{"formula": "adsorbate-free β-Si3N4(0001)", "case": "surface N atom (bonded to 2 Si, and to Si of the adsorbate; 0.2 Å below the adsorbate-free surface's top heavy atom) beside reacted SiH2(NHtBu)2 (split into C8H19N2Si (on N and Si), H (on Si) and 2 × H (on N)), coverage 0.67 × 10¹⁴ cm⁻²", "xc": "HSE06 ΔSCF on r²SCAN+rVV10 geometries", "remark": "its lab check passed, but had no case like this; the surface is metastable, as it has a lower form; other products may be lower", "core-level N 1s binding energy (from the vacuum level of the adsorbate-free surface, calibrated to one measured line) [eV]": 402.68, "core-level N 1s binding-energy shift (relative to the substrate's own line) [eV]": 0.02}